DFT results

Calculations on a Br atom (bonded to Si) of intact adsorbed SiBr4 on hydroxylated monoclinic HfO2(-111), with 2.3 terminal OH and 2.3 bridging OH per nm² (coverage 0.76 per nm²) with r²SCAN ΔSCF on r²SCAN+rVV10 geometries (remark: not checked against measurements; partly dissociated, with a bond stretched by over 18%; at best metastable, as a reacted form is lower) yield a Br 3d5/2 binding energy shift relative to Br bonded to Si in gas-phase SiBr₄ of -2.71 eV, a Br 3d5/2 CLS in the initial-state approximation, relative to Br bonded to Si in isolated SiBr₄ molecules of -1.56 eV and an electronic relaxation part of the bromine 3d5/2 XPS shift, referenced to Br attached to Si in SiBr₄ vapour of -1.15 eV. Calculations on a Br atom (in Br3Ti; bonded to Ti; one of 2 alike) of the adsorbed product of the step O-H* + TiBr4 → O-TiBr3* + HBr on anatase TiO₂(001) hydroxylated to 4.7 terminal OH groups/nm² (adsorption density 0.78 nm⁻²) with HSE06 ΔSCF on r²SCAN+rVV10 geometries (remark: not checked against measurements; the real surface's full reconstruction is left out; the product may have lower forms) yield a Br 3d5/2 binding energy shift relative to Br bonded to Ti in gas-phase TiBr₄ of -2.03 eV. With all-electron r²SCAN ΔSCF on r²SCAN+rVV10 geometries, we obtain for a Br atom (bonded to Hf; one of 4 alike) of gaseous hafnium tetrabromide (HfBr4) (isolated, in vacuum) (remark: its lab check passed, but lacked some of these elements) a Br 3d5/2 binding energy shift relative to Br bonded to H in gas-phase HBr of -1.13 eV. With r²SCAN ΔSCF on r²SCAN+rVV10 geometries, we obtain for a Br atom (in Br2Si; bonded to Si, and to Ti of the surface; one of 2 alike) of reacted SiBr4 (split into Br2Si (on Si and Ti) and 2 × Br (on Ti)) on clean C54-TiSi₂(001) slab (adsorption density 0.64 nm⁻²) (remark: not checked against measurements; the thin slab distorts; the surface is metastable, as it has a lower form; other products may be lower) a Br 3d5/2 binding energy shift relative to Br bonded to Si in gas-phase SiBr₄ (work function of the adsorbate-free surface added) of -3.26 eV, a Br 3d5/2 BE shift, initial-state part (adsorbate-free surface WF added, reference: Br bonded to Si in gas-phase SiBr₄) of -0.56 eV and a Br 3d5/2 BE shift due to final-state effects, referenced to Br bound to Si in SiBr₄ vapor (WF of the adsorbate-free surface added to the BE) of -2.70 eV.